monoclinic (P21/c) HfO2 with Sc on 6.25% of the cation sites and Mo on 3.12% of the cation sites, stress-free, one quasi-random Hf29Sc2MoO64 cell by PBEsol (remark: not checked against measurements) -> mean high-frequency relative permittivity 5.12
amorphous Ga-Zn oxide (Ga:Zn = 5:1), O atom (bonded to 2 Ga and 1 Zn at 1.86 to 1.95 Å), defect-free, quenched sample 3 by r2SCAN (remark: such values missed their lab check; a learned potential made the glass) -> nuclear quadrupole coupling constant C_Q of ¹⁷O 3.58 MHz, quadrupolar asymmetry parameter η<sub>Q</sub> 0.43
(100) HfF<sub>4</sub> with one additional HfF<sub>4</sub> unit, reaction Hf(CO)* + 4 F* → HfF4(CO)(g) at the added Hf atom (originally bonded to 6 F), 1.52 nm² supercell by ωB97M-V//r2SCAN+rVV10 (remark: not checked against measurements) -> energy to desorb the etch product 2.31 eV
anatase (TiO<sub>2</sub>), Ge<sub>Ti</sub>, total magnetic moment 1 μB for q = +1 and 0 μB for q = 0 by r2SCAN (remark: one charge would lose its carrier to a band; such energies were too low in their lab check) -> vertical photoluminescence energy for electron capture at charge +1 1.51 eV
dangling bond of O3≡Si• type near the SiO<sub>2</sub>/Si<sub>0.5</sub>Ge<sub>0.5</sub>(001) interface (Si<sub>0.5</sub>Ge<sub>0.5</sub> strained to Si), 3.6 Å into the amorphous SiO2 from interface 2, total charge 0, reaction: Si-F + H2O → Si-OH + HF by HSE06 (remark: one path at one site in one model; the products have a lower arrangement; not checked against measurements) -> product-state energy referenced to the isolated neutral passivated defect and gaseous H<sub>2</sub>O 0.63 eV
CCCHCHCO* → CCHCHCC* + O* on Ir(100) by rev-vdW-DF2 (remark: not checked against measurements) -> ΔE<sub>rxn</sub> (species adsorbed separately) 0.25 eV
indium zinc oxide (amorphous, 5 In per 1 Zn), O atom (neighbours In at 2.12 Å (which has 5 O), In at 2.19 Å (4 O), In at 2.33 Å (5 O), Zn at 2.37 Å (4 O); 2.43 Å from the defect) at an O vacancy (charge +2; the missing O was bonded to 3 In; nearest metals In at 2.3 Å, In at 2.5 Å, In at 2.8 Å, In at 3.2 Å and In at 3.2 Å) by HSE06 on r2SCAN geometries (remark: such values missed their lab check; a learned potential made the glass) -> nuclear quadrupole coupling constant C_Q of ¹⁷O 3.05 MHz, quadrupolar asymmetry parameter η<sub>Q</sub> 0.71
HfZrO<sub>4</sub> (space group #7), H<sub>i</sub>–W<sub>Hf</sub> center, N↑ − N↓ equivalent to 2 μB at q = +1 and 1 μB at q = 0, higher-lying local minimum at q = 0 by HSE06 (remark: the host also self-traps holes; such values missed their lab check) -> emission FWHM at 0 K for hole capture in charge state 0 0.52 eV
gas-phase dissociative ionization e⁻ + Ti(OMe)4(NHMe2) → Ti(OMe)3(NHMe2) + OCH3⁺ (rearranged) + 2 e⁻ by ωB97M-V//ωB97X-D3(BJ) (remark: not checked against measurements) -> E<sub>th</sub> (thermochemical, 0 K) 10.87 eV
HfO<sub>2</sub>(-111) (monoclinic, clean surface), O atom (in C12H10Co2O6; bonded to C, and to Hf of the surface; O-C 1.25 Å, O-surface Hf 2.14 Å) of reacted dicobalt hexacarbonyl tert-butylacetylene (rearranged), coverage = 0.76/nm2 by r2SCAN on r2SCAN+rVV10 geometries (remark: other products may be lower; less sure, as electrons probably drifted into a level that the hole pulls down) -> O Bader charge (core-hole state, incl. hole charge) -0.77 e, number of electrons gained by the adsorbate on core-hole formation from Bader analysis, which overestimates the charge transfer 0.17
Al-terminated RuAl(100) slab with one Sc atom substituted for Al in its uppermost atomic plane by RPBE on rescaled rev-vdW-DF2 geometries (remark: the same calculation in rev-vdW-DF2 missed its lab check on pure metals) -> substitution energy of Sc for Al relative to bulk Sc and bulk Al -0.46 eV, energy of segregation from the corresponding site 5.8 Å deep to this site (negative if favorable) -0.81 eV
amorphous In-Ga oxide (In:Ga = 1:1), In atom (neighbours O at 2.04, 2.14, 2.17 and 2.51 Å; H at 1.73 Å; nearest metal Ga at 3.22 Å; 1.73 Å from the defect) at an O vacancy holding two H (charge 0; as two H on metals; the missing O was bonded to 2 In and 1 Ga; nearest metals Ga at 1.7 Å, In at 2.2 Å, In at 2.2 Å, In at 3.6 Å and Ga at 3.7 Å) by HSE06 ΔSCF on r2SCAN geometries (remark: not checked against measurements; a learned potential made the glass) -> core-electron binding energy shift ΔCEBE of In 3d from the In mean in the defect-free film -0.02 eV
TiN (space group #225), brittle cleavage on a (100) plane containing an interstitial hydrogen layer, 1 H per 4 primitive 2D cells (2.79 nm⁻²), neutral cell, 2.12 Å interlayer gap at the cut, mixed Ti/N termination on both sides, unseparated crystal containing H by r2SCAN -> H Bader charge -0.37 e, closest H-Ti contact 1.796 Å, elongation along the sheet normal 0.07 Å
RhAl (space group #221), Re<sub>Rh</sub> by RPBE on r2SCAN geometries (remark: not checked against measurements) -> dissolution energy of Re with elemental bulk Re and Rh as reference states 1.74 eV
amorphous In-Ga-Zn oxide (In:Ga:Zn = 10:1:1), Ga atom (neighbours O at 1.80, 1.83 and 1.87 Å; H at 1.64 Å; nearest metal Zn at 3.12 Å; 1.64 Å from the defect) at an O vacancy holding one H (charge +1; as H on metal; the missing O was bonded to 3 In and 1 Ga; nearest metals Ga at 1.9 Å, In at 2.3 Å, In at 2.5 Å, In at 2.8 Å and In at 3.5 Å) by r2SCAN ΔSCF (remark: not checked against measurements; a learned potential made the glass; without the cell's charged background, about 0.2 eV higher per unit of positive charge) -> core-electron binding energy shift ΔCEBE of Ga 2p from the Ga mean in the defect-free film 0.30 eV
the reaction Mo((CH3)3CN)2(N(CH3)2)2* → Mo((CH3)3CN)2(N(CH3)2)* + N(CH3)2* on Si-terminated tetragonal MoSi2(112) precovered with 3.6 I per nm², 1.65 nm² cell by r2SCAN+rVV10//rev-vdW-DF2 (remark: the same calculation in rev-vdW-DF2 missed its lab check on clean surfaces' barriers; the clean surface was searched harder than the layer; no saddle was found on the path; it binds differently on the clean surface) -> gas-referenced peak energy of the proposed pathway relative to that on the bare surface 1.00 eV
C_O with added H near the a-Al<sub>2</sub>O<sub>3</sub>/a-InGaZn<sub>4</sub>O<sub>7</sub> interface, 1.9 Å from interface 1 on the amorphous InGaZn<sub>4</sub>O<sub>7</sub> side by HSE06 (remark: one site in one model; the passivant doesn't stay bonded at the defect; its depth differs with its charge) -> net spin moment, q = +2 1 μB, maximum Hirshfeld spin moment on a single atom (C), charge state +2 0.54 μB
Sn in place of Ga near the interface of amorphous SiO<sub>2</sub> atop amorphous InGaZnO<sub>4</sub> in model 2, 2.5 Å into the amorphous InGaZnO4 from interface 1, at a site bonded to 4 O, Fermi level at the VBM of amorphous InGaZnO4, against grey Sn and α-Ga by HSE06 (remark: one site in one model; includes a wider rearrangement of the stack; a hybrid's energy for a metal is a doubtful reference; not checked against measurements) -> formation energy (q = +1) -1.31 eV
the transition state of the gas-phase addition MoO2Br2 + H2S → MoO(OH)(SH)Br2, singlet path by ωB97X-D3(BJ) -> r_H–S (breaking bond) 1.63 Å, Mayer bond order of the scissile hydrogen–sulfur bond 0.51, d(Mo–S) of the forming bond 2.59 Å, Mayer bond order of the incipient Mo···S bond 0.78, d(H–O) of the forming bond 1.22 Å, Mayer bond order of the incipient H···O bond 0.42
m-ZrO<sub>2</sub>, Si<sub>Zr</sub>–La<sub>Zr</sub> center, charge 0, spin 1/2, about C1 symmetry, nucleus: Zr with 7 O at 2.08 to 2.27 Å, 2.27 Å from the atom with the most spin by HSE06 (remark: a lower, rearranged state exists; the isotropic part is numerically unsure by about 3 MHz; the isotropic part lacks core polarization) -> smallest-magnitude principal value of the ⁹¹Zr hyperfine tensor 9.75 MHz, zirconium-91 principal hyperfine coupling (intermediate in magnitude) 10.6 MHz, A(⁹¹Zr) principal value (largest in magnitude) 11.2 MHz
fourth transition state for breaking the Si-N bond of Si(NH<sub>2</sub>)<sub>2</sub>(OH)-N(SiH<sub>3</sub>)<sub>2</sub> by H<sub>2</sub>PO<sub>4</sub>⁻ in water, with Si(NH<sub>2</sub>)<sub>2</sub>(OH)-N(SiH<sub>3</sub>)<sub>2</sub> as a cluster model of silicon nitride, 3 further explicit waters, etchant at 1 mol/L, associative path; at this point: Si-N breaks by ωB97M-V/SMD//B3LYP-D4 -> Wiberg bond index (WBI) for the Si-N bond to the departing group 0.19, IAO net charge q(Si) of the central atom 1.82 e, IAO charge on the leaving N -1.16 e
regular O atom (as a self-trapping site) near the interface of amorphous HfO2 on amorphous InGaZn4O7, 2.3 Å into the amorphous InGaZn4O7 from interface 1, at a site bonded to 1 Ga + 1 In + 1 Zn, Fermi level at the VBM of amorphous InGaZn4O7 by r2SCAN (remark: one site in one model; not checked against measurements) -> formation energy referenced to the neutral as-built site, charge state 0 0.00 eV
h-BN (space group P63/mmc), Al on B's site next to Be on B's site, at the measured lattice, charge -1 by r2SCAN -> net Bader charge of one boron atom located 3.8 Å from the centre of the defect 2.22 e
Re (space group #194), tin diffusing by the vacancy mechanism, Re-site substitutional–vacancy pair, vacancy also on the Re site by r2SCAN -> Bader charge of Sn in the lowest-energy configuration 0.29 e, magnetic moment of Sn in the lowest-energy state 0 μB, ground-state relaxation volume 0.0 Å^3, shortest Sn–Re interatomic distance in the most stable configuration 2.76 Å